* Pt3NiGeSi3 (Pm), at 4 GPa: PBE mean density of states in a window of roughly ±0.2 eV centred on E_F 0.273 states/eV per atom